Q³ α-cristobalite SiO2(101) surface (4.9 SiOH nm⁻²), gain peak (mostly the O-H stretch of hydrogen-bonded OH bonded to Si; the lower in wavenumber of 2 such) in the infrared difference spectrum (after less before, reacting groups only, field normal to the surface, 20 cm-1 line width) of the step O-H* + SiMe3(OEt) → O-SiMe2(OEt)* + CH4, 1.6 nm² cell | r2SCAN+rVV10 (remark: not checked against measurements; the product may have lower forms) | per-cell gain in infrared absorption intensity, given as that of one equally tall line 180 km/mol
Si(110) slab with H atoms on the remaining surface sites, gain peak (mostly the Si-H stretch of SiH bonded to Ge and two Si) in the infrared difference spectrum (after less before, reacting groups only, field normal to the surface, 20 cm-1 line width) of the step SiH4(g) → SiH3* + H* (at two bonded surface atoms (bare Ge and bare Ge)), 1.3 nm² cell | r2SCAN+rVV10 (remark: not checked against measurements; the product may have lower forms) | per-cell gain in infrared absorption intensity, given as that of one equally tall line 5.9 km/mol
(2×2)-O/Ir(111), 0.25 ML in fcc hollow sites, gain peak (mostly the O-H stretch of weakly hydrogen-bonded OH bonded to two Ir) in the infrared difference spectrum (after less before, reacting groups only, field normal to the surface, 20 cm-1 line width) of the step RuCp2 → C10H9Ru* + H* (RuCp2 dissociates at a C-H bond of a ring), 1.0 nm² cell | r2SCAN+rVV10 (remark: not checked against measurements; the product may have lower forms) | per-cell gain in infrared absorption intensity, given as that of one equally tall line 22 km/mol
GaAs(110) passivated with one OH group on every outermost Ga and one H atom on every outermost As, gain peak (mostly the O-H stretch of hydrogen-bonded OH bonded to Ga) in the infrared difference spectrum (after less before, reacting groups only, field normal to the surface, 20 cm-1 line width) of the step O-H* + MoO2Cl2 → O-MoO2Cl* + HCl, 1.4 nm² cell | r2SCAN+rVV10 (remark: not checked against measurements; the product may have lower forms) | per-cell gain in infrared absorption intensity, given as that of one equally tall line 59 km/mol
hydroxylated α-Al2O3(0001) with a bridging OH density of 15.3 nm⁻², gain peak (mostly the symmetric C-H stretch of CH3 bonded to C) in the infrared difference spectrum (after less before, reacting groups only, field normal to the surface, 20 cm-1 line width) of the step O-H* + Si(nPr)Cl3 → O-Si(nPr)Cl2* + HCl, 1.4 nm² cell | r2SCAN+rVV10 (remark: not checked against measurements; the product may have lower forms) | per-cell gain in infrared absorption intensity, given as that of one equally tall line 1.7 km/mol